We ran HISS + one-dimensional multiphonon theory with HSE06 coupling on the P-vacancy pair (P_{Si}–V_{C}) in 4H-silicon carbide (C k site and Si k site, total magnetization 0 μB at defect charge +1 and 1 μB at 0, relaxed to a metastable local minimum at charge +1) (remark: the carrier changes its orbital on the way; from an extrapolated curve; other routes probably dominate; such values missed their lab check badly, and real capture can be far faster) and found that its direct multiphonon-emission cross section for conduction-band electron capture at 300 K, q = +1 is 1.4e-17 cm².